Ag4GaAl3 in C2/m by DFT-r2SCAN -> reflectivity at 450 nm 75 %, reflectivity at 550 nm 75 %, reflectivity at 633 nm 77 %, reflectivity at 650 nm 77 %
SmIrGe2 in Immm by DFT-r2SCAN -> reflectivity at 450 nm 43 %, reflectivity at 550 nm 42 %, reflectivity at 633 nm 44 %, reflectivity at 650 nm 43 %
Pt7Ag4 in C2/m by DFT-r2SCAN -> reflectivity at 450 nm 63 %, reflectivity at 550 nm 70 %, reflectivity at 633 nm 74 %, reflectivity at 650 nm 74 %
La2Zn3Ge6 in Cmcm by DFT-r2SCAN -> reflectivity at 450 nm 56 %, reflectivity at 550 nm 57 %, reflectivity at 633 nm 56 %, reflectivity at 650 nm 55 %
CsIrP in P4/nmm by r2SCAN+rVV10 -> reflectivity at 450 nm 36 %, reflectivity at 550 nm 25 %, reflectivity at 633 nm 25 %, reflectivity at 650 nm 26 %
RhPt3 in I4/mmm by DFT-r2SCAN -> reflectivity at 450 nm 73 %, reflectivity at 550 nm 76 %, reflectivity at 633 nm 76 %, reflectivity at 650 nm 77 %
MgNiIr in Imma by DFT-r2SCAN -> reflectivity at 450 nm 63 %, reflectivity at 550 nm 68 %, reflectivity at 633 nm 68 %, reflectivity at 650 nm 68 %
TaWMo in Fmm2 by DFT-r2SCAN -> reflectivity at 450 nm 56 %, reflectivity at 550 nm 55 %, reflectivity at 633 nm 60 %, reflectivity at 650 nm 60 %
PtCu2Au in P4/mmm by DFT-r2SCAN -> reflectivity at 450 nm 55 %, reflectivity at 550 nm 61 %, reflectivity at 633 nm 66 %, reflectivity at 650 nm 66 %
NbWMo2 in F-43m by DFT-r2SCAN -> reflectivity at 450 nm 60 %, reflectivity at 550 nm 58 %, reflectivity at 633 nm 60 %, reflectivity at 650 nm 61 %
LaScPt2Zn2 in P-3m1 by DFT-r2SCAN -> reflectivity at 450 nm 43 %, reflectivity at 550 nm 53 %, reflectivity at 633 nm 59 %, reflectivity at 650 nm 59 %
Mg3TiPd4 in P4/mmm by DFT-r2SCAN -> reflectivity at 450 nm 50 %, reflectivity at 550 nm 58 %, reflectivity at 633 nm 63 %, reflectivity at 650 nm 64 %
Ta2WZn in P4/mmm by DFT-r2SCAN -> reflectivity at 450 nm 52 %, reflectivity at 550 nm 55 %, reflectivity at 633 nm 60 %, reflectivity at 650 nm 60 %
GeNbS2 in P63/mmc by DFT-r2SCAN -> reflectivity at 450 nm 42 %, reflectivity at 550 nm 41 %, reflectivity at 633 nm 42 %, reflectivity at 650 nm 40 %
BaPdCu5P2 in P4/mmm by DFT-r2SCAN -> reflectivity at 450 nm 41 %, reflectivity at 550 nm 48 %, reflectivity at 633 nm 49 %, reflectivity at 650 nm 48 %
Sc2MgZn3 in P-3m1 by DFT-r2SCAN -> reflectivity at 450 nm 46 %, reflectivity at 550 nm 46 %, reflectivity at 633 nm 47 %, reflectivity at 650 nm 47 %